First-principles data

[r²SCAN] InAlNSb (R3m, #160), neutral antisite indium on the aluminum sublattice, 28-site supercell: average outward displacement of the defect's nearest neighbors = 0.149 Å, largest displacement of a host atom = 0.187 Å
[HSE06@PBE] InGaSe2 (R3m, #160) (remark: doubtful: the step to a band edge, which was taken from another method's bands, may not hold here): theoretical band-gap energy = 0.7 eV